## Re2Al [I4/mmm], 0.2 at.% excess Al
RPBE + transition-state theory with r2SCAN vibrations results
remark: the same calculation in r2SCAN missed its lab check on diffusion in compounds; a lower path may exist
Arrhenius activation energy at 300 °C of the net-transport (not tracer) diffusivity of Re (along c): 5.17 eV
log10 of the net-transport (not tracer) diffusivity of Re in cm²/s at 100 °C (along c): -71.2
log10 of the net-transport (not tracer) diffusivity of Re in cm²/s at 300 °C (along c): -46.9
log10 of the net-transport (not tracer) diffusivity of Re in cm²/s at 400 °C (along c): -40.1